Within r²SCAN+rVV10, a random alloy of In0.233La0.767Te (Fm-3m) is found to have a volume of 34.4 Å³/atom.